First-principles data

compound	space group	case	method	remark	result
Ca4BiSe2I	I4/mmm	-	GGA-PBEsol	doubtful	hole mass (harmonic mean over directions) 0.379 m_e
As1 Bi1 Sb2 Sc4	P2/m	(001) biaxial strain, ε = -2.4%	DFT-LDA	-	density of states within about 0.2 eV of the Fermi level 0.204 states/eV per atom
NbSi (niobium silicide)	P2$_1$3	-	HISS	-	calculated band gap 0.00 eV
C3 N6 Y2	C2/m	(001) biaxial strain, ε = -3%	r2SCAN meta-GGA	-	volume 12.1 Å³/atom
Be3Hg2ZnS6	P3m1	-3.6% biaxial strain in the (0001) plane	GGA-PBEsol	-	energy relative to the unstrained cell 20.56 meV/atom; mean in-plane stress, positive in tension -5.236 GPa
Bi1 Ge1 Te3	R$\bar{3}$	uniaxial strain ∥ [1$\bar{1}$00]: +4.5%	DFT-LDA	without LO-TO splitting	highest zone-center phonon frequency 285 cm-1
Ba1 O18 Pb5 Sr2 Ta4	P$\bar{6}$	-	GGA-PBEsol	-	mean electronic relative permittivity 5.028; long-wavelength refractive index (mean over directions) 2.242; birefringence (extraordinary less ordinary index) -0.361
In$_3$GaS$_4$ (indium gallium sulfide)	Cmcm	-	GGA-PBEsol	-	transverse speed of sound in a polycrystal 1.611 km/s; elastic Debye temperature 185.1 K